DFT (r2SCAN) predicts that the (3 1 1) surface plane of cubic Mn2 O7 Pb2 (Fd-3m, cubic) has a surface formation energy of 0.73 J m⁻².
DFT (r2SCAN) predicts that the (01-15) surface of Sr3Sc4O9 (R3) has a surface formation energy of 1.28 J m⁻².
DFT (r2SCAN) predicts that the (1 1 1) surface plane of cubic Fe1 Mn1 Ti1 V1 (F-43m, cubic) has a surface formation energy of 2.25 J m⁻².
DFT (r2SCAN) gives the (0001) surface plane of hcp Cd a surface formation energy of 0.30 J m⁻². In the lab, Cd (phase not stated) shows a mean surface energy of 0.675 J/m² (563 to 573 K).
DFT (r2SCAN) predicts that the (100) surface of ZnBe2S3 (Cmc21) has a surface formation energy of 0.56 J m⁻².
r2SCAN+rVV10 gives the (331) surface of half-Heusler TaFeSb (F-43m) (no spin) (remark: may be polar) a surface formation energy of 2.63 J m⁻².
DFT (r2SCAN) predicts that the (100) surface of Ir5Ge3 (Pbam) has a surface formation energy of 1.60 J m⁻².
DFT (r2SCAN) predicts that the (11-21) surface plane of trigonal Mg1 O6 Pd1 Te1 (P321, trigonal) (remark: may be polar) has a surface formation energy of 1.37 J m⁻².
DFT (r2SCAN) predicts that the (1 0 -1) surface plane of triclinic B1 Ge7 Hf1 In7 O28 (P1, triclinic) has a surface formation energy of 1.08 J m⁻².
DFT (r2SCAN) gives the (0 1 2) surface plane of orthorhombic Al1 Mo1 Ta1 W1 (Pmmm, orthorhombic) a surface formation energy of 3.00 J m⁻².
DFT (r2SCAN) predicts that the (1 2 -1) surface plane of monoclinic Al5 O12 Tm3 (Pm, monoclinic) has a surface formation energy of 1.53 J m⁻².
DFT (r2SCAN) gives the (001) surface of Na2CuSbSe4 (I-4) a surface formation energy of 0.30 J m⁻².